Calculated properties

| Crystal | Symmetry | Method | Result |
|---|---|---|---|
| AgCu2PS4 | Pmn2_1, No. 31 | r²SCAN | one-dimensional r.m.s. amplitude of vibration of silver atoms at 298 K 0.155 Å; one-dimensional r.m.s. amplitude of vibration of copper atoms at 298 K 0.126 Å; one-dimensional r.m.s. amplitude of vibration of phosphorus atoms at 298 K 0.084 Å; one-dimensional r.m.s. amplitude of vibration of sulfur atoms at 298 K 0.101 Å |
| Cu3Mg2SbO6 | R-3c, No. 167 | r²SCAN | one-dimensional r.m.s. amplitude of vibration of copper atoms at 298 K 0.106 Å; one-dimensional r.m.s. amplitude of vibration of magnesium atoms at 298 K 0.076 Å; one-dimensional r.m.s. amplitude of vibration of antimony atoms at 298 K 0.058 Å; one-dimensional r.m.s. amplitude of vibration of oxygen atoms at 298 K 0.074 Å |
| Ba3GaS4Br | Pnma | r2SCAN+rVV10 | one-dimensional r.m.s. amplitude of vibration of barium atoms at 298 K 0.112 Å; one-dimensional r.m.s. amplitude of vibration of gallium atoms at 298 K 0.094 Å; one-dimensional r.m.s. amplitude of vibration of sulfur atoms at 298 K 0.120 Å; one-dimensional r.m.s. amplitude of vibration of bromine atoms at 298 K 0.120 Å |
| Ba2ScAlTe5 | Cmc21 | r2SCAN+rVV10 | one-dimensional r.m.s. amplitude of vibration of barium atoms at 298 K 0.122 Å; one-dimensional r.m.s. amplitude of vibration of scandium atoms at 298 K 0.114 Å; one-dimensional r.m.s. amplitude of vibration of aluminum atoms at 298 K 0.119 Å; one-dimensional r.m.s. amplitude of vibration of tellurium atoms at 298 K 0.115 Å |
| sarcopside-type Co3(PO4)2 | - | r2SCAN+U | one-dimensional r.m.s. amplitude of vibration of cobalt atoms at 298 K 0.078 Å; one-dimensional r.m.s. amplitude of vibration of phosphorus atoms at 298 K 0.067 Å; one-dimensional r.m.s. amplitude of vibration of oxygen atoms at 298 K 0.086 Å |
| Ba3GeS5 | I4/mcm | r2SCAN+rVV10 | one-dimensional r.m.s. amplitude of vibration of barium atoms at 298 K 0.110 Å; one-dimensional r.m.s. amplitude of vibration of germanium atoms at 298 K 0.090 Å; one-dimensional r.m.s. amplitude of vibration of sulfur atoms at 298 K 0.124 Å |
| InCrF6 | R-3, No. 148 | r2SCAN+U | one-dimensional r.m.s. amplitude of vibration of indium atoms at 298 K 0.081 Å; one-dimensional r.m.s. amplitude of vibration of chromium atoms at 298 K 0.077 Å; one-dimensional r.m.s. amplitude of vibration of fluorine atoms at 298 K 0.111 Å |
| CdInSbTe | R3m, No. 160 | r2SCAN+rVV10 | one-dimensional r.m.s. amplitude of vibration of cadmium atoms at 298 K 0.154 Å; one-dimensional r.m.s. amplitude of vibration of indium atoms at 298 K 0.134 Å; one-dimensional r.m.s. amplitude of vibration of antimony atoms at 298 K 0.124 Å; one-dimensional r.m.s. amplitude of vibration of tellurium atoms at 298 K 0.131 Å |
| tetragonal In2S3 | - | r²SCAN | one-dimensional r.m.s. amplitude of vibration of indium atoms at 298 K 0.112 Å; one-dimensional r.m.s. amplitude of vibration of sulfur atoms at 298 K 0.103 Å |
| Sr3Ni2O6 | R-3c, No. 167 | r2SCAN+U | one-dimensional r.m.s. amplitude of vibration of strontium atoms at 298 K 0.072 Å; one-dimensional r.m.s. amplitude of vibration of nickel atoms at 298 K 0.067 Å; one-dimensional r.m.s. amplitude of vibration of oxygen atoms at 298 K 0.076 Å |
| B2 ScIr | Pm-3m, No. 221 | r²SCAN | one-dimensional r.m.s. amplitude of vibration of scandium atoms at 298 K 0.064 Å; one-dimensional r.m.s. amplitude of vibration of iridium atoms at 298 K 0.061 Å |
| MnSnTeO6 | P-31c, No. 163 | r2SCAN+U | one-dimensional r.m.s. amplitude of vibration of manganese atoms at 298 K 0.084 Å; one-dimensional r.m.s. amplitude of vibration of tin atoms at 298 K 0.067 Å; one-dimensional r.m.s. amplitude of vibration of tellurium atoms at 298 K 0.059 Å; one-dimensional r.m.s. amplitude of vibration of oxygen atoms at 298 K 0.079 Å |
| NiCrO4 | Cmcm, No. 63 | r2SCAN+U | one-dimensional r.m.s. amplitude of vibration of nickel atoms at 298 K 0.072 Å; one-dimensional r.m.s. amplitude of vibration of chromium atoms at 298 K 0.067 Å; one-dimensional r.m.s. amplitude of vibration of oxygen atoms at 298 K 0.088 Å |
| Li2CdI4 | I-4, No. 82 | r2SCAN+rVV10 | one-dimensional r.m.s. amplitude of vibration of lithium atoms at 298 K 0.208 Å; one-dimensional r.m.s. amplitude of vibration of cadmium atoms at 298 K 0.184 Å; one-dimensional r.m.s. amplitude of vibration of iodine atoms at 298 K 0.183 Å |
| AuGaO2 | R-3m, No. 166 | r²SCAN | one-dimensional r.m.s. amplitude of vibration of gold atoms at 298 K 0.076 Å; one-dimensional r.m.s. amplitude of vibration of gallium atoms at 298 K 0.067 Å; one-dimensional r.m.s. amplitude of vibration of oxygen atoms at 298 K 0.072 Å |
| Nb3SiC | Cmcm, No. 63 | r²SCAN | one-dimensional r.m.s. amplitude of vibration of niobium atoms at 298 K 0.055 Å; one-dimensional r.m.s. amplitude of vibration of silicon atoms at 298 K 0.062 Å; one-dimensional r.m.s. amplitude of vibration of carbon atoms at 298 K 0.063 Å |